DFT results

Task: estimate the r2SCAN result for Nb (Im-3m).
Answer: average DOS within approximately ±0.4 eV of the Fermi level 1.395 states/eV per atom

Q: What does PBE+rVV10L give for the (100) surface of PtNiAl2 (Pmn21) (4.1 Å film)?
A: The average DOS within approximately ±0.2 eV of the Fermi level is 0.530 states/eV per atom.